First-principles data

At the PBEsol + Landauer transport level, H at the Σ3 (112) symmetric tilt boundary with a [11̄0] tilt axis in fcc iridium (at interstitial sites, 1.38 atoms nm⁻² of solute) (remark: the same calculation in r2SCAN missed its lab check on pure metals' clean boundaries; may not be converged) shows a specific resistance added to the clean boundary's of -0.014 fΩ m², a specific resistance of 0.549 fΩ m², a mean electron reflection probability of 52.5 % and a Landauer conductance per area of 0.9560 ×10¹⁵ S/m².

At the r2SCAN + Landauer transport level, the Ni-doped Σ9 (114)[11̄0] symmetric tilt grain boundary in fcc Cu (replacing Cu, 0.92 solute atoms per nm²) (remark: this method missed its lab check on pure metals' clean boundaries; a lower structure may exist; the solute hardly binds there; the solute's site lies off the boundary plane; may not be converged) shows a specific resistance added to the clean boundary's of 0.009 fΩ m², a specific resistance of 0.127 fΩ m², a mean electron reflection probability of 12.6 % and a Landauer conductance per area of 0.9902 ×10¹⁵ S/m².

According to LAK + Landauer transport, fluorine at a Σ7 (0001) twist boundary in hexagonal close-packed ruthenium (replacing Ru, 2.26 solute atoms per nm²) (remark: the same calculation in r2SCAN missed its lab check on pure metals' clean boundaries; the solute changed the boundary's structure; may not be converged) has a specific resistance added to the clean boundary's of 0.059 fΩ m², a specific resistance of 0.692 fΩ m², a mean electron reflection probability of 54.0 % and a Landauer conductance per area of 0.7797 ×10¹⁵ S/m².

At the r2SCAN + Landauer transport level, the nickel-containing Σ = 13 (510)[001] symmetrical tilt boundary in body-centred cubic Mo (at interstitial sites, 1.32 atoms nm⁻² of solute) (remark: this method missed its lab check on pure metals' clean boundaries; may not be converged) shows a specific resistance added to the clean boundary's of 0.024 fΩ m², a specific resistance of 0.612 fΩ m², a mean electron reflection probability of 43.0 % and a Landauer conductance per area of 0.7029 ×10¹⁵ S/m².

According to r2SCAN + Landauer transport, the Ru-decorated Σ5 (210)[001] symmetric tilt grain boundary in bcc W (replacing W, 1.11 solute atoms per nm²) (remark: this method missed its lab check on pure metals' clean boundaries; may not be converged) has a specific resistance added to the clean boundary's of -0.040 fΩ m², a specific resistance of 1.38 fΩ m², a mean electron reflection probability of 54.0 % and a Landauer conductance per area of 0.3919 ×10¹⁵ S/m².

At the PBEsol + Landauer transport level, W substituting for Sc at the Σ11 (113)[1-10] symmetric tilt grain boundary in L12 Al3Sc (1.81 solute atoms per nm²) (remark: the same calculation in r2SCAN missed its lab check on pure metals' clean boundaries; may not be converged) shows a specific resistance added to the clean boundary's of -0.15 fΩ m², a specific resistance of 1.56 fΩ m², a mean electron reflection probability of 47.3 % and a Landauer conductance per area of 0.3031 ×10¹⁵ S/m².

At the LAK + Landauer transport level, Al substituting for Ti at the (101) twin boundary in C54 TiSi2 (1.24 solute atoms per nm², with a the shortest axis and c the longest) (remark: the same calculation in r2SCAN missed its lab check on pure metals' clean boundaries; may not be converged) shows a specific resistance added to the clean boundary's of 0.166 fΩ m², a specific resistance of 1.13 fΩ m², a mean electron reflection probability of 42.2 % and a Landauer conductance per area of 0.3736 ×10¹⁵ S/m².

According to LDA + Landauer transport, Mo on the Ni site at the (101) twin boundary in MnP-type NiSi (segregant areal density 1.98 nm^-2) (remark: the same calculation in r2SCAN missed its lab check on pure metals' clean boundaries; a lower structure may exist; the solute changed the boundary's structure; what a magnetic solute adds depends strongly on the functional; the functionals differ on the solute's moment; may not be converged; its magnetic state is unsure) has a specific resistance added to the clean boundary's of 0.5 fΩ m², a specific resistance of 2.08 fΩ m², a mean electron reflection probability of 56.9 % and a Landauer conductance per area of 0.2738 ×10¹⁵ S/m².

According to LAK + Landauer transport, tin at a coherent Σ3 (111)[11̄0] twin boundary in face-centered cubic rhodium (replacing Rh, 5.33 solute atoms per nm²) (remark: the same calculation in r2SCAN missed its lab check on pure metals' clean boundaries; the solute hardly binds there; the solute's site lies off the boundary plane; may not be converged) has a specific resistance added to the clean boundary's of 0.322 fΩ m², a specific resistance of 0.390 fΩ m², a mean electron reflection probability of 46.5 % and a Landauer conductance per area of 1.194 ×10¹⁵ S/m².